Calculated properties

According to transition-state theory on r2SCAN+rVV10 (no better than guessing on published processes), the initial uptake of methoxo(methyl)bis(methylcyclopentadienyl)hafnium after the inhibitor aniline (100 Pa; a full layer wherever it stays) on bare W(110) versus amorphous SiO2 with 4.1 OH per nm² (precursor at 10 Pa) (remark: this method missed its lab check on sticking probabilities; first steps on ideal surfaces, not a film's selectivity; one patch of a glass that a learned potential made; the reference surface relaxed to a lower form; the slab has a lower form; this approach missed its lab check on selectivity; uptake on W(110) may be too high) has a base-10 logarithm of the uptake rate on W(110) relative to SiO2 at 150 °C of -2.2, a base-10 logarithm of the uptake rate on W(110) relative to SiO2 at 250 °C of -2.6 and a base-10 logarithm of the uptake rate on W(110) relative to SiO2 at 350 °C of -2.3.